First-principles data

compound; symmetry; functional; result
tetragonal Li2SrCoO4; I-42m; r2SCAN+U; "field gradient Vzz (Li) 0.32 ×10²¹ V/m²; field gradient's asymmetry (Li) 0.00; quadrupole coupling size (Li) 0.310 MHz; highest NQR line (Li) 0.155 MHz; field gradient Vzz (Sr) -0.77 ×10²¹ V/m²; field gradient's asymmetry (Sr) 0.00"
orthorhombic SrNi4P2; Cmmm; r2SCAN meta-GGA; "field gradient Vzz (Sr) -4.32 ×10²¹ V/m²; field gradient's asymmetry (Sr) 0.11; quadrupole coupling size (Sr) 31.8 MHz; highest NQR line (Sr) 5.30 MHz; field gradient Vzz (P) 3.02 ×10²¹ V/m²; field gradient's asymmetry (P) 0.08"
Ba3Au3O; C2/m; r2SCAN meta-GGA; "field gradient Vzz (O) 0.84 ×10²¹ V/m²; field gradient's asymmetry (O) 0.73; quadrupole coupling size (O) 0.519 MHz; highest NQR line (O) 0.143 MHz"
hexagonal Ti4AuAlC2; P-6m2; r2SCAN meta-GGA; "field gradient Vzz (Al) -4.54 ×10²¹ V/m²; field gradient's asymmetry (Al) 0.00; quadrupole coupling size (Al) 16.1 MHz; highest NQR line (Al) 4.83 MHz; field gradient Vzz (C) 0.22 ×10²¹ V/m²; field gradient's asymmetry (C) 0.00"